The etch step (*Si)SiI3 → *SiI + SiI2(g) (SiI2 leaving) on H-covered Si(111) with one adatom bound to each topmost Si (1.15 nm² surface cell) was studied in transition-state theory on r²SCAN+rVV10 (remark: this method missed its lab check on barriers), where its log10 of the rate constant of crossing the barrier in s⁻¹ (25 °C) equals -12.2, its log10 of the rate constant of crossing the barrier in s⁻¹ (250 °C) equals -1.4 and its log10 of the rate constant of crossing the barrier in s⁻¹ (600 °C) equals 4.4.